Computed values

HSE06 hybrid DFT gives Li<sub>8</sub>TiS<sub>6</sub> [P6<sub>3</sub>cm] a theoretical least direct gap of 3.55 eV.

r2SCAN meta-GGA gives marokite (CaMn<sub>2</sub>O<sub>4</sub>) a shear modulus of 78 GPa and a Young's modulus of 193 GPa.

r2SCAN+rVV10 gives Gd<sub>3</sub>InO<sub>6</sub> [R-3] (remark: without LO-TO splitting) a top optical phonon of 600 cm-1.

r2SCAN+rVV10 predicts that AlS [P63/mmc] has a lattice thermal conductivity along a at 300 K by the Boltzmann equation in r2SCAN of 57.90 W/(m K), a lattice thermal conductivity along b at 300 K by the Boltzmann equation in r2SCAN of 57.90 W/(m K), a lattice thermal conductivity along c at 300 K by the Boltzmann equation in r2SCAN of 3.05 W/(m K), a free path beyond which half of the heat is carried at 300 K by the Boltzmann equation in r2SCAN of 115.7 nm, a mean lattice thermal conductivity with one isotope of each element at 300 K by the Boltzmann equation in r2SCAN of 40.45 W/(m K) and a share of the heat-carrying phonons' scattering that is by four-phonon collisions at 300 K by the Boltzmann equation in r2SCAN of 10.0 %.

r2SCAN meta-GGA predicts that V<sub>3</sub>GaC [Cmcm] has a resistivity at 300 K of a square wire 8 nm wide in r2SCAN, with any correction for spin-orbit coupling of 70.3 μΩ cm, a Drude lifetime of the electrons at 300 K in r2SCAN, with any correction for spin-orbit coupling of 9.2 fs, a phonon-limited resistivity at 77 K by Ziman's formula in r2SCAN, with any correction for spin-orbit coupling of 8.25 μΩ cm, a plasma energy in r2SCAN, with any correction for spin-orbit coupling of 2.72 eV, a rise of the phonon-limited resistivity with temperature at 300 K in r2SCAN, with any correction for spin-orbit coupling of 0.393 % per K and a ratio of the highest to the lowest resistivity by direction of 2.04.

DD-r2SCANH with spin-orbit coupling predicts that wurtzite-derived Zn<sub>3</sub>MoN<sub>4</sub> has a theoretical band gap of 3.45 eV.

r2SCAN+rVV10 gives Ba<sub>4</sub>SnSb [I4mm] a shear modulus of 15 GPa and a Young's modulus of 37 GPa.

r2SCAN+U predicts that SrCu<sub>3</sub>Mn<sub>4</sub>O<sub>12</sub> [Im-3] (remark: the magnetic order is undecided) has a largest atomic moment of 2.62 μB, a magnetisation of 0.55 T, a size of the spin polarisation at Fermi level of 9 % and a lead of parallel spins over the best other order of -51 meV per magnetic atom.

r2SCAN meta-GGA predicts that Pb<sub>7</sub>Zr<sub>3</sub>O<sub>20</sub> [Cmmm] has an electronic permittivity of 5.82, a lowest optical vibration at Γ of 48 cm⁻¹, a highest vibration at Γ, with the longitudinal shift of 691 cm⁻¹ and a mean frequency of the polar vibrations of 223 cm⁻¹.

r2SCAN meta-GGA gives the (110) facet of Ba<sub>3</sub>Nb<sub>2</sub>S<sub>7</sub> [I4/mmm] a surface energy of 0.53 J/m2.

r2SCAN meta-GGA gives Sc<sub>2</sub>Cu<sub>5</sub>Al<sub>5</sub> [P-6m2] a density of 5.03 g/cm³, an energy above competing phases of 81 meV/atom, a cohesive energy of 4.13 eV/atom and a states at Fermi level of 0.52 per eV per atom.

r2SCAN meta-GGA gives Sn<sub>3</sub>Te<sub>4</sub> [R-3m] a bulk modulus of 23 GPa.

phonons alone in r2SCAN, at 300 K predicts that Ho<sub>3</sub>Cu<sub>6</sub>Sn<sub>5</sub> [Immm] has a mean free path of electrons at 300 K in r2SCAN of 9.6 nm.

r2SCAN with the gap of HSE06, with independent particles predicts that CdAl4As4S [R3m] has a film's extinction coefficient k at 193 nm of 2.60 and a film's refractive index n at 193 nm of 1.92.

r2SCAN meta-GGA gives the (10-11) facet of YGa<sub>2</sub> [P6/mmm] a work function of 4.09 eV.

r2SCAN meta-GGA gives CsSbS<sub>2</sub> [P2<sub>1</sub>/c] a static permittivity of 15.2.